Simulation summary

formula	symmetry	method	net magnetic moment [μB per atom]
cubic rubidium hexabromostannate	-	r²SCAN+rVV10	0.00
Nb$_2$SeSI$_2$	Imm2, no. 44	r²SCAN+rVV10	0.00
Na$_2$CO$_3$ (sodium carbonate)	C2, no. 5	r²SCAN	0.00
Na$_6$Te$_5$	R$\bar{3}$m, no. 166	r²SCAN	0.00